compound, space group, case, functional, remark, result
diamond (carbon), -, substitutional ruthenium, r²SCAN with HSE06 band edges, less sure for a partly filled d or f shell; the host's gap may be too narrow, ε(0/+1) − Ev 0.35 eV; Ec − ε(0/+1) 4.95 eV; ε(-1/0) − Ev 4.97 eV; Ec − ε(-1/0) 0.33 eV
ferroelectric orthorhombic hafnia, -, ruthenium-on-hafnium substitution, DD-RSH-CAM, not converged with the cell's size; less sure for a partly filled d or f shell; the carriers may be the host's own; a charge may not be stable, ε(+3/+4) − Ev 0.50 eV; Ec − ε(+3/+4) 6.60 eV
alpha-germanium telluride, "R3m, rhombohedral", ruthenium interstitial defect, DD-RSH-CAM, "a lower state may be missing; spin-orbit coupling matters here, and is left out; less sure for a partly filled d or f shell; a charge may not be stable; this method missed its lab check", ε(-1/0) − Ev 0.39 eV; Ec − ε(-1/0) 0.16 eV; ε(-2/-1) − Ev 0.48 eV; Ec − ε(-2/-1) 0.07 eV
HfZrO4, Cmmm, "S on O's site, on the 4j site with 2 Hf + 1 Zr neighbours at a mean 2.10 Å", hybrid DFT (HSE06), the host's gap may be too narrow, ε(0/+4) − Ev 2.01 eV; Ec − ε(0/+4) 3.31 eV
Co on W's site in free-standing monolayer 2H-WS2, -, -, rev-vdW-DF2, its spin or shape changed in this method; such values missed their lab check, ε(0/+1) − Ev 0.28 eV; Ec − ε(0/+1) 1.59 eV; charge-state transition energy E(+1/0) on the absolute vacuum scale -5.65 eV
Ge_Sn point defect in suspended monolayer 1T-SnSe2, -, -, hybrid DFT (HSE06), depends on the cell's size; the defect holds the carrier little better than the perfect sheet does; one charge is never the lowest in HSE06 (negative U); such values missed their lab check, ε(0/+1) − Ev -0.15 eV; Ec − ε(0/+1) 1.68 eV; charge-state transition energy E(+1/0) on the absolute vacuum scale -6.73 eV
gallium nitride (GaN), -, molybdenum interstitial defect, r²SCAN with HSE06 band edges, a lower state may be missing; less sure for a partly filled d or f shell; the host's gap may be too narrow, ε(+1/+2) − Ev 2.45 eV; Ec − ε(+1/+2) 0.76 eV
interstitial O in amorphous In-Zn oxide (In:Zn = 5:1), -, "at a site where it rests at charge 0 as a peroxide ion, with O bonded to Zn at 1.95 Å, In at 2.36 Å, and O bonded to Zn at 2.12 Å, In at 2.15 Å", hybrid DFT (HSE06), "a learned potential made the glass; not checked against measurements, and a related check on crystals missed; one site in one model", ε(-2/0) − Ev 1.61 eV
monoclinic GaAl7N8, "Cm, monoclinic", "lanthanum-on-aluminum substitution, ordered-alloy cell, site 2a, N coordination number 4, mean interatomic distance to these N atoms 1.90 Å", r²SCAN with HSE06 band edges + a polaron self-interaction correction, less sure for a partly filled d or f shell; the host's gap may be too narrow, ε(0/+1) − Ev 0.90 eV; Ec − ε(0/+1) 4.33 eV
Na_In in free-standing monolayer InSe, -, -, r²SCAN+rVV10, the same atoms are lower as another defect; one charge is never the lowest in HSE06 (negative U); such values missed their lab check, ε(+1/+2) − Ev -0.10 eV; Ec − ε(+1/+2) 2.17 eV; charge-state transition energy E(+2/+1) on the absolute vacuum scale -6.37 eV; ε(0/+1) − Ev -0.30 eV; Ec − ε(0/+1) 2.37 eV; charge-state transition energy E(+1/0) on the absolute vacuum scale -6.57 eV
α-quartz silica, "P3221, trigonal", silver interstitial defect, G₀W₀@r²SCAN + r²SCAN relaxation energies, a lower state may be missing; less sure for a partly filled d or f shell; an unsure finite-size correction; the carriers may be the host's own; a charge may not be stable; the host's gap may be too narrow; not converged with the cell's size; not checked against measurements, ε(+1/+2) − Ev 0.51 eV
cubic calcium fluoride, -, antimony-on-calcium substitution, G₀W₀@r²SCAN + r²SCAN relaxation energies, the host's gap may be too narrow; not converged with the cell's size; not checked against measurements, ε(-1/+1) − Ev 8.22 eV; ε(-2/-1) − Ev 8.81 eV
4H-silicon carbide, "P63mc, hexagonal", "complex of a nitrogen-on-carbon substitution and a fluorine-on-carbon substitution, lowest-energy structure taken separately for each charge", DD-r²SCAN, the pair may not be bound; not checked against measurements, "ε(0/+2) − Ev 2.37 eV; pressure coefficient of ε(+2/0) − EV 12 meV/GPa; pressure coefficient of the (+2/0) transition level relative to the conduction band, as depth below the CBM -9 meV/GPa"
isolated titanium adatom on an unsupported phosphorene monolayer, -, -, r²SCAN+rVV10, the same atoms are lower as another defect; such values missed their lab check, ε(0/+1) − Ev 0.29 eV; Ec − ε(0/+1) 0.74 eV; charge-state transition energy E(+1/0) on the absolute vacuum scale -4.90 eV
Al_ad on free-standing ML 2H-MoS2, -, -, hybrid DFT (HSE06), depends on the cell's size; such values missed their lab check, ε(0/+1) − Ev 1.70 eV; Ec − ε(0/+1) 0.52 eV; charge-state transition energy E(+1/0) on the absolute vacuum scale -4.67 eV
2H-molybdenum ditelluride, "P63/mmc, hexagonal", nitrogen-on-tellurium substitution, hybrid DFT (HSE06), a less sure level; not checked against measurements, ε(-1/0) − Ev 0.54 eV; Ec − ε(-1/0) 0.67 eV